Calculated properties

Within r2SCAN+rVV10, P21/c La2Si2O7(001) on Fm-3m Pt(100) (remark: this method missed its lab check) is found to have a film-normal component of the film material's bulk static dielectric tensor of 10.7 and an ion-clamped dielectric constant of the film's bulk crystal perpendicular to the film plane of 3.27. I4/mmm TiH2(101) on I41/a BaAu2O4(100) was studied in r2SCAN+rVV10 with HSE06 band edges (remark: this method failed a lab check: a barrier's change between two metals on one substrate), where its barrier height Φ_Bn equals 1.10 eV and its barrier height Φ_Bp equals 1.91 eV. PdGe(001)/Ge(111) interface with B substituted for Ge (1.2×10¹⁴/cm²) was studied in HSE (remark: an idealized interface; the same calculation in r2SCAN failed its lab check), where its energy with respect to the main interfacial site when replacing Ge in the germanium interior equals 0.54 eV, its ΔE (substituting for Ge in Ge atomic layer 3, relative to the main interface site) equals 0.16 eV, its relative energy (Ge site in the 2nd Ge atomic layer vs. main interface site) equals 0.03 eV, its relative energy when substituting for Ge in the first Ge atomic layer (main interface site = 0) equals 0.00 eV and its energy change on moving the impurity from the main interface site to the Ge site in the bulk of PdGe equals 1.21 eV. Within r²SCAN, Cr3Si on AlSb(001) is found to have an interface energy of 2.07 J/m². a Pd(111)/BaSO₄(001) stack was studied in r2SCAN+rVV10, where its equilibrium interfacial distance d_0 equals 2.18 Å. Within r2SCAN+rVV10, P-4m2 Si3Ge(112) [diamond structure (110)] on Ia-3 La2O3(110) is found to have a work of interfacial separation of 1.94 J/m², a minimum distance across the interface d_min of 1.69 Å and an interface dipole (ID) of 3.53 eV. a crystalline W₃TaN₄ gate electrode on a-HfO₂ was studied in r²SCAN (remark: a learned potential made the glass), where its metal work function after separation from the dielectric equals 4.898 eV and its unrelaxed interfacial separation energy per unit area equals 1.803 J/m². Within r2SCAN+rVV10, a Re(0001)/rock salt-type TaN(001) stack is found to have an angle of contact of 81 degrees and an equilibrium interfacial distance d_0 of 2.25 Å. a crystalline Nb₃Al gate electrode on a-ZrO₂, with 2 O/nm² at the interface was studied in r²SCAN (remark: a learned potential made the glass), where its metal work function after separation from the dielectric equals 4.439 eV and its unrelaxed interfacial separation energy per unit area equals 3.241 J/m². Within r2SCAN+rVV10, CsH(111) on a NdNbO₄(221̄) substrate is found to have a work of interfacial separation of 0.22 J/m², a minimum distance across the interface d_min of 2.93 Å and an interface dipole (ID) of -0.84 eV. Within r2SCAN+rVV10, CuSe₂(010) on a Ba₃MgNb₂O₉(0001) substrate (remark: this method failed a lab check: work of separation) is found to have a work of interfacial separation of 0.51 J/m². Within dielectric-dependent PBE0, amorphous GeO2 on InP (remark: a learned potential made the glass; this method failed its lab check) is found to have a calculated band gap of the dielectric of 6.645 eV. Within r2SCAN+rVV10 with HSE06 band edges, 1L-ZrSe₂/1L-HfNBr (remark: this method failed a lab check: barrier for holes) is found to have a valence band discontinuity ΔE_v (positive if higher in HfNBr) of -0.999 eV. Within r2SCAN+rVV10, PdCoO₂(011̄2) on a ZnGa₂O₄(110) substrate (remark: this method failed a lab check: work of separation) is found to have a work of interfacial separation of 1.33 J/m². the CaCd₂As₂(0001)/Rb₂CaH₄(001) heterointerface was studied in r2SCAN+rVV10 with HSE06 band edges, where its valence band discontinuity ΔE_v (positive if higher in CaCd₂As₂) equals 3.24 eV and its conduction band discontinuity ΔE_c (positive if higher in CaCd₂As₂) equals -0.28 eV. TiSi(111)/Si(001) interface with P substituted for Si (1.12×10¹⁴/cm²) was studied in HSE (remark: an idealized interface; the same calculation in r2SCAN failed its lab check), where its n-SBH shift relative to the undoped interface equals -0.02 eV.